Computed values

According to DFT-r2SCAN, monoclinic In₂₀Ni₁₁Tb₄ (C2/m) has a mean Bader charge on terbium atoms of 1.47 e, a mean Bader charge on nickel atoms of -0.58 e and a mean Bader charge on indium atoms of 0.02 e.
At the DFT-r2SCAN level, hexagonal AuV₄GeN₂ (P6̄m2) shows an electric field gradient (EFG) V_zz at germanium nuclei of -19.3 ×10²¹ V/m², an EFG asymmetry parameter η at the Ge site of 0.00, a modulus of the germanium nuclear quadrupole coupling e²Qq/h of 91.6 MHz, a highest NQR transition frequency for Ge of 15.3 MHz, an electric field gradient (EFG) V_zz at nitrogen nuclei of -0.11 ×10²¹ V/m² and an EFG asymmetry parameter η at the N site of 0.00.